First-principles data

When Fm-3m Cu(100) on Fm-3m Al(100) is calculated with r2SCAN+rVV10, the work of separation is 3.21 J/m^2, the shortest interfacial contact distance is 2.41 Å and the contact potential Vc is 0.28 eV.
We ran r2SCAN+rVV10 on RuIn₃(100) (P4₂/mnm) with a CdS(11-20) (P6₃mc) overlayer and found that its work of separation is 1.14 J/m^2, its shortest interfacial contact distance is 2.52 Å and its dipole-induced potential shift at the interface is 0.34 eV.